Computed values

reaction CH3C(CH2)C(CH3)CH2O* → dmbd* + O* on Ru(10-15), dmbd: 2,3-dimethylbutadiene by harmonic transition-state theory on optB88-vdW//rev-vdW-DF2 (remark: the same calculation in rev-vdW-DF2 missed its lab check on barriers) → log10(kf/s⁻¹) at 200 °C 5.3, log10(kf/s⁻¹) at 300 °C 6.7, log10(kf/s⁻¹) at 400 °C 7.7, log10(k_rev/s⁻¹) at 300 °C, per site at unit coverages -4.7
detachment of acac from BH2 in BH2OC(CH3)(CHC(CH3)(O))* on Mo(110), with both fragments remaining adsorbed, acac: acetylacetonate by harmonic transition-state theory on r2SCAN+rVV10//rev-vdW-DF2 (remark: the same calculation in rev-vdW-DF2 missed its lab check on barriers) → log10(kf/s⁻¹) at 200 °C 8.8, log10(kf/s⁻¹) at 300 °C 9.7, log10(kf/s⁻¹) at 400 °C 10.3, log10(k_rev/s⁻¹) at 300 °C, per site at unit coverages 4.2, log10 γ at 300 °C, γ = reaction probability per gas-surface collision 0.0